Simulation summary

solution-phase Ge–H scission by HCl (germanium model cluster GeH(GeH3)2–H, water as solvent), 1 M pre-complexed etchant, +3 explicit H2O, direct reaction, no adduct formed by ωB97M-V/C-PCM//B3LYP-D4 (remark: this method missed its lab check) → relative Gibbs energy of the pre-reactive complex (25 °C, separated reactants as zero) 56.9 kJ/mol, Gibbs free energy of activation for Ge–Cl bond formation, Ge–H bond cleavage and 2 H transfers at 25 °C relative to the separated reactants 121.3 kJ/mol, ΔG of the product complex vs. separated reactants (25 °C) -4.0 kJ/mol
Hf0.5Zr0.5O2 in the tetragonal P42/nmc phase, epitaxially strained to the (001) plane of the polar phase at +1% biaxial strain, in its own lowest-energy orientation, single Hf16Zr16O64 SQS by r²SCAN+rVV10 → cell volume normalised by the number of cation sites 34.02 Å³, mean in-plane stress (tensile positive) 4.7 GPa